formula & symmetry & method & result & observed \\
\hline
Mg2Ga & P-62c & DFT-r2SCAN & ΔEf -0.16 eV/atom & formation enthalpy -35.1 kJ/mol (referred to solid Mg and solid Ga) \\
Cd3MnTe4 & Pmm2 & derived from displacements and Berry phases for the dielectric response (r2SCAN) & lowest polar phonon frequency 132 cm^-1 & - \\